Calculated properties

When a Hf atom (bonded to 4 Cl, and to O of the surface) of intact adsorbed HfCl4 on TiN(111), with a full layer of O in the places of the next N, and H on one O in three (coverage 1.08 per nm²) is calculated with r2SCAN on r2SCAN+rVV10 geometries (remark: an idealized termination), the Bader charge on Hf in the ground state is 2.43 e, the q_Bader(Hf) with the core hole (hole charge included) is 2.27 e and the adsorbate's uptake of Bader electrons in response to core ionisation (overstates the charge transfer) is 0.83.
When a C atom (bonded to 3 F and C; one of 2 alike) of intact adsorbed hexafluoroacetylacetone (enol) on O-precovered Ru(0001) (0.25 ML, hcp sites, 2×2) (θ = 0.99 nm⁻²) is calculated with r2SCAN ΔSCF on r2SCAN+rVV10 geometries (remark: its lab check passed, but had no case like this), the C 1s binding energy (referenced to the Fermi level, calibrated to one measured line) is 291.23 eV.
We ran transition-state theory on rev-vdW-DF2//r2SCAN+rVV10 on dichlorobis(cyclopentadienyl)hafnium adsorbed on a full inhibitor layer of bis(dimethylamino)dimethylsilane (bound by SiMe2(NMe2)2 + H* → SiC4H12N* + C2H7N; 1.7 per nm²), less one molecule per cell, on amorphous HfO2 with 6.7 OH per 100 Å² of surface (in-plane cell area 1.19 nm², pressure of the gas 10 Pa) (remark: not checked against measurements; one patch of a glass that a learned potential made; with estimated vibrations) and found that its lg θeq for molecular adsorption at 250 °C, with no reactions considered is -3.3.
When a C atom (bonded to 3 H and C; one of 2 alike) of intact adsorbed AlMe2(OiPr) on silanol-terminated SiO2 (α-cristobalite, (101) face) with 4.9 single ≡Si–OH sites per nm² (θ = 0.61 nm⁻²) is calculated with r2SCAN on r2SCAN+rVV10 geometries, the Bader charge on C in the ground state is 0.06 e, the q_Bader(C) with the core hole (hole charge included) is -1.12 e, the adsorbate's uptake of Bader electrons in response to core ionisation (overstates the charge transfer) is 0.05 and the spread of initial-state C 1s binding-energy shifts over like sites (maximum minus minimum) is 0.22 eV.
When ruthenium aluminide (RuAl) (space group Pm-3m) (uniaxial tension along [111] superimposed on a constant hydrostatic pressure of 4 GPa, other stress components relaxed, stress and strain relative to the hydrostatic state) is calculated with DFT (r2SCAN) (remark: run without spin, though a magnetic state lies lower at the highest stress), the true tensile stress at 1% strain is 3.39 GPa, the true tensile stress at 2.5% strain is 7.90 GPa, the true tensile stress at 5% strain is 14.1 GPa, the true tensile stress at 7.5% strain is 18.9 GPa, the true tensile stress at 10% strain is 22.4 GPa and the true tensile stress at 12.5% strain is 24.8 GPa.
When an N atom (bonded to 2 C and Si, and to Ir of the surface; one of 2 alike) of intact adsorbed SiMe2(NMe2)2 on clean (111) surface of iridium (θ = 0.98 nm⁻²) is calculated with PBEsol ΔSCF on r2SCAN+rVV10 geometries (remark: not checked against measurements), the vacuum-referenced N 1s binding-energy shift (work function of the adsorbate-free surface added) vs. gas-phase SiMe2(NMe2)2 (N bonded to 2 C and Si) is 1.53 eV.
We ran hybrid DFT (HSE06) on C on Si's site in beta-Si3N4 (space group P63/m) (charge +1, spin 1/2, about Cs symmetry, nucleus: N with 3 Si at 1.73 Å, 2.8 Å from the atom with the most spin, mean of 2 alike) and found that its a_iso(¹⁴N) is 1.25 MHz, its axial part b of the ¹⁴N hyperfine interaction (A∥ = a_iso + 2b) is 1.11 MHz, its CQ(¹⁴N) is -2.31 MHz, its EFG asymmetry parameter η is 0.09, its spin density integrated over the atom's Voronoi cell is 0.015 electrons and its l = 0 projected spin population in the atom's PAW sphere is 0.001 electrons.
We ran DFT (r2SCAN) on P21/c monoclinic HfO2 doped with Ce on 6.25% of cation sites, dopants filling adjacent cation planes in turn, planes normal to b of the polar phase (Hf30Ce2O64 supercell, cell shape and volume relaxed to zero stress) (remark: not checked against measurements) and found that its energy referenced to the polar Pca21 structure is -46.2 meV per formula unit.